DFT results

crystal & symmetry & system & theory & relative change in volume ΔV/V$_{0}$ [%] \\
\hline
Ca$_{4}$Ti$_{3}$O$_{10}$ & No. 139 & at p = 20 GPa & hybrid DFT (HSE06) & -8.920 \\
CuAlOSe & No. 129 & at p = 0.5 GPa & r2SCAN+rVV10 & -0.446 \\
Cd$_{6}$S$_{5}$Se & No. 160 & at p = 0.5 GPa & DFT (r2SCAN) & -0.814 \\
MoF$_{6}$ & No. 162 & at p = 1.5 GPa & HSE06+D3 & -10.88 \\